DFT results

Formula	Space group	System	Functional	Remark	Result
AlMe2Cl adsorbed on GaN(0001), with OH on three in four of the top Ga atoms and H2O on the rest	-	intact molecule, surface coverage 0.95 nm^-2	r²SCAN+rVV10	the slab has an unscreened polarization field; the surface is metastable, as it has a lower form	q_ads (Bader, net) 0.06 e; adsorption-induced vacuum level shift 0.82 eV
silicon (Si)	Fd-3m	uniaxial tension along [111] superimposed on a constant hydrostatic tensile stress of 2 GPa, other stress components relaxed, stress and strain relative to the hydrostatic state	r2SCAN meta-GGA	-	true stress σ at a tensile strain of 15% 18.7 GPa; true stress σ at a tensile strain of 17.5% 19.1 GPa; true stress σ at a tensile strain of 20% 18.7 GPa
the intermediate in the aqueous cleavage of the Si-O bond of Si(OSiH3)2(CH3)-OSiH3 (a cluster model of a low-k organosilicate) by HF	-	3 further explicit waters, etchant at 1 mol/L, associative path; at this point: adduct	B3LYP-D4/C-PCM	-	r(Si–O_leaving) 1.828 angstrom; Si-F bond length (entering group) 1.771 angstrom; bond angle between the newly attached and departing groups 175 deg
alpha-alumina	R-3c	Ge-vacancy pair (Ge_Al–Va_Al), charge -1, spin 1/2, about C1 symmetry, nucleus: O with 3 Al at 1.87 to 1.99 Å, with the most spin	HSE06 hybrid DFT	-	isotropic ¹⁷O HFCC -53.4 MHz; ¹⁷O dipolar hyperfine coupling T (A∥ = a_iso + 2T) -124 MHz; quadrupolar coupling constant χ of oxygen-17 -13.1 MHz; asymmetry of the EFG tensor 0.21; net spin within the atom's Voronoi cell 0.804 electrons; integrated s spin density inside the atomic PAW sphere 0.013 electrons
gas-phase reaction MoCp2 + SiH3OH → MoH(OSiH3)Cp2	-	second reactant: a molecular model of a lone silanol, in its smallest model; surface modeled: silica	ωB97M-V//ωB97X-D3(BJ)	not checked against measurements	activation enthalpy at 298 K relative to the separated reactants on the singlet surface 38.8 kJ/mol
Lu8Te	P-62m	relaxed using the r2SCAN functional	HSE06 + Boltzmann transport with a constant relaxation time	the same calculation in r2SCAN missed its lab check on Hall coefficients for a constant mean free path; a component's sign depends on the scattering that is assumed; so anisotropic that a polycrystal's value can lie far from the mean	ordinary Hall coefficient for B ∥ a and ω_cτ ≪ 1 at 295 K (R_H < 0 for electrons) -3.67 ×10⁻¹⁰ m³/C; 295 K low-field ordinary Hall coefficient (B along c, electrons negative, holes positive) -41.7 ×10⁻¹⁰ m³/C; directionally averaged low-field Hall coefficient R_0 at T = 295 K -16.3 ×10⁻¹⁰ m³/C
gas-phase EI fragmentation pathway InF2Cl + e⁻ → InF2 + Cl⁺ + 2e⁻	-	-	B2GP-PLYP-D3(BJ)//ωB97X-D3(BJ)	not checked against measurements	thermochemical reaction threshold ΔE(0 K) 16.42 eV
wurtzite AlN	P63mc	Tc on Al's site, charge 0, atom: N with 3 Al at 1.87 to 1.88 Å and 1 Tc at 1.99 Å, 2.0 Å from the defect	PBEsol ΔSCF on r²SCAN geometries	such values missed their lab check	N 1s core-level binding energy shift from the defect-free crystal 0.03 eV
perovskite (CaTiO3)_8 cell with Sc occupying 1 and Ta occupying 1 of the Ti positions	-	lowest-energy configuration found, zero stress, space group P1	GGA-PBEsol	not checked against measurements	calculated E_g 2.40 eV
H3O⁺-mediated Si–O bond hydrolysis in Si(OH)3–OSiH3 (SiO2 cluster model) in aqueous solution	-	1 further explicit water, etchant at 1 mol/L, associative path	PBE0-D3(BJ)/SMD//B3LYP-D4	this method missed its lab check; in ωB97M-V/SMD it lies below a neighboring minimum, so is no barrier from that side; with so few waters the separated reactants lie too high, so the etchant seems too reactive	G_rel of the Si–O bond-forming, H-transfer transition state TS1 (25 °C, zero at separated reactants) 74.7 kJ/mol; free energy of the second transition state (Si–O bond breaking and hydrogen transfer) with respect to the isolated reactants at 25 °C 79.4 kJ/mol
B-doped wurtzite GaN with B on 16.7% of cation sites	-	σ = 0, single SQS configuration, Ga40B8N48	r²SCAN+rVV10	not checked against measurements; functionals disagree widely	k_t^2 0.0 %
α-cristobalite SiO2(101) with 4.9 single Si-OH groups per nm²	-	etch step (*NH)2(*O)SiF + HF(g) → (*NH)(*O)SiF2···*NH2 (HF adding across the Si-N back bond; NH in place of two of the site's O neighbours), 1.63 nm² surface cell	r²SCAN+rVV10	-	zero-point energy contribution to the activation energy from the adsorbed state -0.06 eV; ΔZPE of the transition state relative to the separated reactants 0.03 eV; zero-point energy change upon adsorption prior to reaction 0.08 eV; reaction ZPE change, ΔZPE_rxn (product minus separated reactants) 0.17 eV
amorphous multicomponent oxide with In, Ga and Zn cations in a mole ratio of 4:1:1	-	O atom (bonded to 4 In; to 3 In and 1 Zn without the defect; 2.55 Å from the defect) at interstitial H (charge -1; as H on metal; nearest metals Zn at 1.7 Å, In at 2.1 Å, Ga at 2.2 Å, In at 3.2 Å and In at 3.7 Å)	LAK on r²SCAN geometries	such values missed their lab check; a learned potential made the glass; usually not the lowest form at this charge; includes a lasting rearrangement of the glass	¹⁷O QCC (C_Q) 2.82 MHz
splitting of surface-bound SiF3I into surface-bound SiF3 and one iodine adatom on the silicon/titanium-terminated (131) face of C54 TiSi2 (a-axis shortest, c-axis longest)	-	-	r²SCAN+rVV10//rev-vdW-DF2	not checked against measurements	ΔE_rxn (species adsorbed separately) -2.02 eV
amorphous HfO2 with a surface OH density of 6.7 nm⁻²	-	C atom (in C8H25N4Zr; bonded to 3 H and N; one of 8 alike) of reacted Zr(NMe2)4 (turned into C8H25N4Zr (with H from the slab, on Hf and O)), adsorption density 0.84 nm⁻²	PBEsol ΔSCF on r²SCAN+rVV10 geometries	its lab check passed, but had no case like this; one small patch, and a learned potential made the glass; other products may be lower	C 1s core-electron binding energy (CEBE) from the adsorbate-free substrate's vacuum level on a scale anchored to one measured line 290.34 eV
aqueous-phase Si(OSiH3)(OH)2-F	-	before reaction begins at the bond denoted by the dash	B3LYP-D4/C-PCM	-	r(Si–F_leaving) 1.611 angstrom
SiO2-covered Si(001) (model #3)	-	O atom (bonded to 2 Si at 1.61 to 1.64 Å with an angle of 166°; 1.6 Å from the defect's centre; 0.3 Å into the amorphous SiO2 from the interface) at a Si dangling bond (backed by two Si and one O) (charge 0; spin moment 1 μB; 0.8 Å into the Si from the interface) in a stack	HSE06 ΔSCF	atoms' shifts narrowly missed their lab check; one small model of the interface; the mean of any spin-split line	O 1s CLS vs. the same atom with the defect absent -0.04 eV
gaseous Hf(NEt2)4	-	name: tetrakis(diethylamido)hafnium	binary-encounter-Bethe (BEB) theory on Hartree-Fock orbitals with an ωB97M-V threshold	not checked against measurements; Hartree-Fock's electronic state may differ from DFT's	electron-impact total ionization cross section (TICS) at 8 eV 0.185 Å²; electron-impact total ionization cross section (TICS) at 10 eV 1.02 Å²; electron-impact total ionization cross section (TICS) at 12 eV 2.40 Å²; electron-impact total ionization cross section (TICS) at 15 eV 6.64 Å²; electron-impact total ionization cross section (TICS) at 20 eV 18.4 Å²; electron-impact total ionization cross section (TICS) at 30 eV 36.4 Å²
gaseous MoHCl	-	name: chlorohydridomolybdenum	ωB97M-V//ωB97X-D3(BJ)	-	contribution of molybdenum 4d atomic orbitals to the molecular orbital that loses an electron on vertical ionization 59 %; contribution of molybdenum 5s atomic orbitals to the molecular orbital that loses an electron on vertical ionization 28 %; contribution of chlorine 3p atomic orbitals to the molecular orbital that loses an electron on vertical ionization 9 %; √⟨r²⟩ of the orbital emptied upon vertical ionization 1.5 angstrom
InGaZnO4	P2/m	vanadium (V, which isn't a vacancy) on Ga's site, Ga and Zn ordered in rows, charge +1, spin 1/2, about Cs symmetry, nucleus: In with 6 O at 2.14 to 2.22 Å, 3.63 Å from the atom with the most spin, mean of 2 alike	DD-PBE0 on HSE06 geometries	-	net spin within the atom's Voronoi cell 0.003 electrons
BHN(C(CH3)(NCH3))(CH3) adsorbate on the Ru(0001) slab	-	-	rev-vdW-DF2	this method missed its lab check	formation energy relative to BH3(g), NH3(g), CH4(g) and H2(g) 0.11 eV
amorphous multicomponent oxide with In, Ga and Zn cations in a mole ratio of 1:2:1	-	O atom (bonded to 2 Ga and 1 Zn; 3.22 Å from the defect) at an O vacancy (charge 0; the missing O was bonded to 1 Ga and 3 Zn; nearest metals Zn at 1.5 Å, Zn at 1.6 Å, Zn at 1.6 Å, Ga at 2.7 Å and In at 3.5 Å)	r2SCAN meta-GGA	such values missed their lab check; a learned potential made the glass	¹⁷O QCC (C_Q) 5.31 MHz; asymmetry η_Q of the quadrupole coupling tensor 0.61
otherwise H-terminated 4H-SiC(0001)	-	reaction SiH2(g) → SiH2* (addition to dangling bonds; the Si atom bridges the two sites) at two neighbouring top atoms (bare Si and bare Si), 0.98 nm² surface cell	ωB97M-V//r²SCAN+rVV10	not checked against measurements; a structure isn't fully relaxed; its electronic state is in doubt	reaction energy from separated reactants to product -4.39 eV
gas-phase ion-pair formation e⁻ + MoCl2(PMe3)2 → MoCl2(PMe3)⁻ + PMe3⁺ + e⁻	-	-	PBE0-D3(BJ)//ωB97X-D3(BJ)	not checked against measurements; a ground state's spin is unsure	thermochemical reaction threshold ΔE(0 K) 8.31 eV